Calculated properties

HSE06 on r²SCAN+rVV10 geometries predicts that an unsupported 6-cation-layer ZrO2 (110) slab cleaved from the tetragonal P42/nmc phase (HCl adsorbed on both surfaces at 1 per 26 Å² each, indexed to lattice parameters 3.6, 3.6 and 5.2 Å) (remark: not checked against measurements; the film left that phase as it relaxed, and what it became depends on the search; sensitive to the arrangement of H) has a vacuum-level difference ΔE_vac between the two sides (absolute value) of 0.00 eV.
CCSD(T)//ωB97X-D3(BJ) predicts that the gas-phase ion-pair formation e⁻ + BMe(OH)2 → BMe(OH)⁺ + OH⁻ + e⁻ (remark: not checked against measurements) has a thermodynamic threshold (T = 0 K) of 10.75 eV.
r²SCAN-D4//ωB97X-D3(BJ) predicts that the gas-phase dissociation SiH3(Me-amd) → SiH2(Me-amd) + H (Me-amd: N,N'-dimethylacetamidinato) (remark: not checked against measurements) has a dissociation energy at 0 K of 3.66 eV.
r²SCAN+rVV10 gives GaN (wurtzite), Sc content 8.33% of cation sites ((0001) film, biaxial strain ε = -3%, one quasi-random cation arrangement in a Ga44Sc4N48 cell) an ECN of Ga of 4.0, a mean Ga bond length of 1.921 Å, an ECN of Sc of 4.0, a mean Sc bond length of 2.035 Å, an ECN of N of 4.0 and a mean N bond length of 1.928 Å.
LAK on r²SCAN geometries predicts that a Zn atom (bonded to 4 O at 1.93 to 2.03 Å) in In-Ga-Zn oxide (amorphous, 5:1:3 metal atomic ratio) (pristine, quenched model 4) (remark: such values missed their lab check; a learned potential made the glass) has an electric quadrupole interaction constant C_Q(⁶⁷Zn) of 22.3 MHz.
r²SCAN+rVV10//rev-vdW-DF2 predicts that the elementary step CH3C(C)O* → CH3CC* + O* on the Si-terminated (011) surface of MnP-type RhSi (axes b < a < c) (remark: not checked against measurements) has a reaction energy for separately adsorbed reactants and products of 0.71 eV.
B3LYP-D4/C-PCM gives the Ge-Si scission intermediate (SiGe model cluster: Ge(GeH3)(SiH3)(OH)-SiH3, etching species: HF2⁻, solvent: water) (3 further explicit waters, etchant at 1 mol/L, direct path with no adduct; at this point: with the bond broken and a new group on the center) a r(Ge–Si_leaving) of 4.101 Å, a Ge–F distance to the incoming group of 1.830 Å and a ∠(new bond, bond to LG) of 156 °.
ωB97M-V//ωB97X-D3(BJ) gives gaseous TiF4(NH3) (name: amminetetrafluorotitanium) a proportion of N 2p character in the vertically ionised molecular orbital of 55 %, a proportion of F 2p character in the vertically ionised molecular orbital of 36 %, a proportion of N 2s character in the vertically ionised molecular orbital of 5 % and a √⟨r²⟩ of the orbital emptied upon vertical ionization of 1.8 Å.
DFT-HSE06 gives As substituting for Si (AsSi) in β-trisilicon tetranitride (charge 0, spin 1/2, about Cs symmetry, nucleus: N with 2 Si at 1.73 Å and 1 As at 1.84 Å, 1.84 Å from the atom with the most spin) (remark: this charge is never the stable one) a N_p↑ − N_p↓ in the atom's PAW sphere of 0.040 electrons.
transition-state theory on optB88-vdW//r²SCAN+rVV10 predicts that WCl5 adsorbed on a full inhibitor layer of aniline (bound by aniline + OH* → C6H6N* + H2O; 4.5 per nm²), less one molecule per cell, on amorphous Al2O3 with 7.2 OH per 100 Å² of surface (cell footprint 1.11 nm², gas pressure set to 10 Pa) (remark: not checked against measurements; one patch of a glass that a learned potential made; the slab has a lower form; with estimated vibrations) has a log₁₀ of the equilibrium fractional surface coverage of the undissociated molecule at 400 °C, reactions excluded of -7.6.
PBE0-D3(BJ) predicts that the gas-phase reaction MoCl5(NCO) → MoCl5 + NCO (remark: not checked against measurements) has a DH_298 (bond dissociation enthalpy) of 164.6 kJ mol⁻¹ and a reaction entropy at 298 K and 1 bar of 173 J/(mol K).
r²SCAN+rVV10 predicts that an unsupported (-111) nanosheet comprising 2 cationic layers of m-Hf0.5Zr0.5O2 (P21/c) (alternating Hf and Zr planes, bare surfaces) (remark: not checked against measurements) has a mean bond length of oxygen with 2 cation neighbours on the face of higher vacuum level E_vac of 1.97 Å, an average Bader charge of O bonded to 2 cations at the surface with the higher vacuum level of -1.21 e, a mean bond length of oxygen with 3 cation neighbours on the face of higher vacuum level E_vac of 2.15 Å, an average Bader charge of O bonded to 3 cations at the surface with the higher vacuum level of -1.34 e, a mean bond length of oxygen with 4 cation neighbours on the face of higher vacuum level E_vac of 2.20 Å and an average Bader charge of O bonded to 4 cations at the surface with the higher vacuum level of -1.35 e.
DFT-r2SCAN predicts that a Ni interstitial defect (Ni_i) in Si (elemental silicon) (charge state 0) (remark: such values missed their lab check; one k-point can split like atoms by about 0.3 eV; the frozen core may make Si's shifts 10 to 20% too large) has a Si 2p ΔBE (initial state, defective minus perfect crystal, 5-atom average at 2.3 Å from the defect center) of 0.06 eV, an initial-state shift in Si 2p core-electron binding energy (ΔCEBE) from its perfect-crystal value, for a single atom 2.4 Å from the defect center of 0.04 eV, an initial-state shift in Si 2p core-electron binding energy (ΔCEBE) from its perfect-crystal value, for a single atom 3.3 Å from the defect center of 0.05 eV, a Si 2p ΔBE (initial state, defective minus perfect crystal, 3-atom average at 3.4 Å from the defect center) of 0.00 eV, a Si 2p ΔBE (initial state, defective minus perfect crystal, 2-atom average at 3.7 Å from the defect center) of -0.03 eV and a Si 2p ΔBE (initial state, defective minus perfect crystal, 2-atom average at 3.8 Å from the defect center) of -0.02 eV.
RPBE-D3//r²SCAN+rVV10 gives AlMe3 adsorbed on GaAs(100)-(2×2), ending in As dimers with one H each (coverage 0.78 per nm², intact) (remark: not checked against measurements; counts from the monomer, though the vapour can be largely dimers) an energy of adsorption, negative when adsorption is favorable of -0.83 eV.
DFT-r2SCAN gives F bound to the O vacancy in tetragonal IrO2 (iridium(IV) oxide) (P42/mnm) (fluorine with 3 Ir and 1 O in its coordination shell) (remark: rough, from a coarse k-mesh) a defect relaxation volume of 2.6 Å³.
harmonic transition-state theory on optB88-vdW//rev-vdW-DF2 gives AlH2(N(CH3)2)(a) → AlH2(a) + N(CH3)2(a) on mixed Al/Ir-terminated IrAl (110) (remark: the same calculation in rev-vdW-DF2 missed its lab check on barriers; a bond is so stretched that an adsorbate may be little more than its pieces) a log10(k_f/s⁻¹) at 200 °C of 1.7, a log10(k_f/s⁻¹) at 300 °C of 3.3, a log10(k_f/s⁻¹) at 400 °C of 4.5 and a log10 of the reverse reaction rate per site in s⁻¹ at unit coverages and 300 °C of 10.2.
HSE06-D3(BJ)//r²SCAN+rVV10 gives the etch step F2(g) → F (near the surface, with no covalent bond to it) + F (on 1 B) (F2 breaking its F-F bond) on monolayer h-BN (cell area 1.35 nm²) (remark: not checked against measurements; a structure isn't fully relaxed; its electronic state is in doubt) a product energy relative to the separated reactants of 0.22 eV.
PBE0-D3(BJ) predicts that the gas-phase reaction ZrCp(OtBu)3 → ZrCp(OH)(OtBu)2 + Me2C=CH2 (remark: not checked against measurements) has an enthalpy of reaction at 298 K of 81.0 kJ mol⁻¹ and a reaction entropy at 298 K and 1 bar of 189 J/(mol K).
ωB97X-D3(BJ) gives gaseous SiH2=NH⁺ (doublet, cation of: silanimine) a net charge on the SiH2 group from Hirshfeld population analysis of 0.88 e, a net charge on the NH group from Hirshfeld population analysis of 0.12 e, a Hirshfeld spin population on the SiH2 group of 0.12 and a Hirshfeld spin population on the NH group of 0.88.
r²SCAN+rVV10 predicts that wurtzite AlN with Mg on 25% of the cation sites and Hf on 25% of the cation sites (stress-free, one quasi-random Al24Mg12Hf12N48 cell, uniform polarization reversal through the layered hexagonal structure) (remark: not checked against measurements) has a polarization reversal barrier of 37.3 meV per formula unit, a ΔE between final and initial polarization states, E_final − E_initial, with dopants kept on their original sites of -4.8 meV per formula unit and a spontaneous polarization P_s (half the switched charge along c) of 101.1 μC/cm2.
LAK on r²SCAN geometries gives 4H-SiC:Ge (P63mc, [Ge] = 3.0×10²¹ cm⁻³, 6.25% of C sites) (neutral dopants periodically arranged on hexagonal sites (4 Si neighbors, symmetry 3m), undoped lattice constants from r2SCAN, SOC omitted) (remark: not checked against measurements; another form is close in energy, and other methods may prefer it; the valence band edge is ill-defined) a ΔE on doping of the lowest split VBM level of -0.324 eV, a spectral weight w of the lowest-lying state split from the VB edge of 63 %, a shift caused by doping in the second lowest of the levels split from the top of the valence band of 1.563 eV and a Bloch spectral weight of the second level of the split VBM in order of increasing energy of 29 %.
r²SCAN+rVV10 gives SrZrO3 perovskite ((111) layer biaxially strained by +2%, P21/c space group) (remark: not checked against measurements) an elastic strain energy relative to the stress-free state of 45.3 meV per formula unit and a ⟨σ_∥⟩ (tension positive) of 5.4 GPa.
DFT-PBEsol gives the CsCl-type NiAl(110) / about 10 Å of melt-quenched Ta2N / CsCl-type NiAl(110) junction (lowest total energy among 3 small samples, stack order bottom → top, close-packed rows aligned parallel) (remark: the same calculation in r2SCAN missed its lab check; a learned potential made the glass; the film is partly ordered) an unrelaxed work of separation at the weakest rigid cut of 3.48 J m-2, a relaxed work of separation at the weakest rigid cut of 2.69 J m-2, a rigid work of separation (between the lower NiAl and the Ta2N) of 4.11 J/m² and a rigid work of separation (between the Ta2N and the upper NiAl) of 3.48 J/m².
CCSD(T)//ωB97X-D3(BJ) predicts that the gas-phase ion-pair formation e⁻ + IrCl(OH) → IrCl⁺ + OH⁻ + e⁻ (remark: not checked against measurements) has a thermodynamic threshold (T = 0 K) of 11.12 eV.